PET-MAD-S 1.6+D3(BJ) (machine-learned potential) gives C34H20F4O2 (P-1) (at 6 GPa) a wavenumber of the lowest-lying optical phonon at the Brillouin zone centre (negative if imaginary) of 77.02 cm-1. DFT-PBEsol gives B6PAs3Sb2 (P3m1) a wavenumber of the lowest-lying optical phonon at the Brillouin zone centre (negative if imaginary) of 70.33 cm-1. PET-OMat-S (machine-learned potential) gives Sb6WO12 (R-3) a wavenumber of the lowest-lying optical phonon at the Brillouin zone centre (negative if imaginary) of 57.34 cm-1. PET-OMat-S (machine-learned potential) gives Ni4Pt4Ta (I4/mmm) a wavenumber of the lowest-lying optical phonon at the Brillouin zone centre (negative if imaginary) of 67.93 cm-1. PET-OMat-S (machine-learned potential) gives YBiTe (P4/nmm) a wavenumber of the lowest-lying optical phonon at the Brillouin zone centre (negative if imaginary) of 42.61 cm-1. PET-OMAD-S (machine-learned potential) gives ordered CdS0.4Se0.4Te0.2 (C2/m) a wavenumber of the lowest-lying optical phonon at the Brillouin zone centre (negative if imaginary) of 43.94 cm-1. DFT-PBEsol gives MgOPb3 (Pm-3m) a wavenumber of the lowest-lying optical phonon at the Brillouin zone centre (negative if imaginary) of 41.33 cm-1. SevenNet-0 (machine-learned potential) predicts that InScSe2 (R-3m) has a wavenumber of the lowest-lying optical phonon at the Brillouin zone centre (negative if imaginary) of 36.17 cm-1. EAM (force field) gives Mg5Zr4 (I4/mmm) a wavenumber of the lowest-lying optical phonon at the Brillouin zone centre (negative if imaginary) of 108.1 cm-1. PET-MAD-S 1.6 (machine-learned potential) gives MgNa2S3SeZr (Pm) a wavenumber of the lowest-lying optical phonon at the Brillouin zone centre (negative if imaginary) of 91.46 cm-1. SevenNet-0 (machine-learned potential) predicts that Au5Ni4 (I4/mmm) (remark: doubtful: it relaxed to a cell whose proportions differ from the given one's by over 8%) has a wavenumber of the lowest-lying optical phonon at the Brillouin zone centre (negative if imaginary) of 34.76 cm-1. PET-OMat-S (machine-learned potential) gives Au4In3Sn3 (P3m1) a wavenumber of the lowest-lying optical phonon at the Brillouin zone centre (negative if imaginary) of 28.71 cm-1.